When TiV3O8 (space group P1) is calculated with r²SCAN+U, the formation energy is -2.65 eV/atom.
We ran DFT (r2SCAN) on tetragonal Pd12FeV3 (space group P4/mmm, no. 123) and found that its formation energy is -0.25 eV/atom.
When tetragonal InAuRhMg (space group P4mm, no. 99) is calculated with DFT (r2SCAN), the formation energy is -0.47 eV/atom.
When orthorhombic palladium diselenide (PdSe2) (space group Pnnm, no. 58) is calculated with DFT (r2SCAN), the formation energy is -0.27 eV/atom.
We ran DFT (r2SCAN) on tetragonal Mg3ScY2 (space group P4/mmm, no. 123) and found that its formation energy is -0.08 eV/atom.
We ran DFT (r2SCAN) on orthorhombic Pt5Rh3 (space group Cmmm, no. 65) and found that its formation energy is -0.02 eV/atom.
We ran DFT (r2SCAN) on tetragonal Ga4PtIr3Sr2 (space group P-4m2, no. 115) and found that its formation energy is -0.71 eV/atom.
When monoclinic Ca6As2PI3 (space group C2/m, no. 12) is calculated with r²SCAN+rVV10, the formation energy is -1.65 eV/atom.
When Ta2V3Mo3 (space group Immm) is calculated with DFT (r2SCAN), the formation energy is -0.07 eV/atom.
We ran r²SCAN+rVV10 on tetragonal PaCs3Cl8 (space group I-42m, no. 121) and found that its formation energy is -2.27 eV/atom.
When monoclinic ZnPt8B2 (space group C2/m, no. 12) is calculated with DFT (r2SCAN), the formation energy is -0.20 eV/atom.
We ran r²SCAN+rVV10 on monoclinic La4GeAs2S (space group P2/m, no. 10) and found that its formation energy is -1.78 eV/atom.
We ran r²SCAN+rVV10 on monoclinic antimony monohydride (SbH) (space group C2/m, no. 12) and found that its formation energy is 0.07 eV/atom.
We ran DFT (r2SCAN) on monoclinic Rh3YP2 (space group C2/m, no. 12) and found that its formation energy is -1.16 eV/atom.
We ran DFT (r2SCAN) on Mg4GaSn (space group C2/m) and found that its formation energy is -0.08 eV/atom.
When MnSn2SbO8 (space group Cmmm) is calculated with r²SCAN+U, the formation energy is -1.88 eV/atom.
We ran DFT (r2SCAN) on SrEuHf2O6 (space group Cmmm) and found that its formation energy is -3.61 eV/atom.
When orthorhombic Pt3MgCa3 (space group Cmcm, no. 63) is calculated with DFT (r2SCAN), the formation energy is -0.95 eV/atom.
We ran DFT (r2SCAN) on orthorhombic Fe2YCP (space group Cmcm, no. 63) and found that its formation energy is -0.63 eV/atom.
We ran r²SCAN+U+rVV10 on monoclinic MoAg3Br2Cl6 (space group C2/m, no. 12) and found that its formation energy is -0.74 eV/atom.
When monoclinic PtV3N (space group C2/m, no. 12) is calculated with DFT (r2SCAN), the formation energy is -0.84 eV/atom.
We ran DFT (r2SCAN) on Dy4CoCd (space group F-43m) and found that its formation energy is -0.22 eV/atom.
When orthorhombic CuHf2B2 (space group Cmmm, no. 65) is calculated with DFT (r2SCAN), the formation energy is -0.67 eV/atom.
We ran DFT (r2SCAN) on tetragonal Al8CuZr2 (space group P4/mmm, no. 123) and found that its formation energy is -0.38 eV/atom.